Computed values

r2SCAN meta-GGA predicts that an In atom (bonded to 5 O; 2.30 Å from the defect) at an O vacancy holding two H (charge +2; as one H on metal and a hydroxyl; the missing O was bonded to 3 In; nearest metals In at 2.0 Å, In at 2.1 Å, In at 2.3 Å, Zn at 3.1 Å and In at 3.2 Å) in amorphous-phase InGaZnO$_4$ (remark: not checked against measurements; a learned potential made the glass; without the cell's charged background, about 0.2 eV higher per unit of positive charge; with the core hole its sign may differ) has an initial-state In 1s binding-energy shift (relative to its element's mean in the defect-free film) of 0.14 eV and an initial-state In 1s binding-energy shift (relative to the same atom without the defect) of 0.67 eV.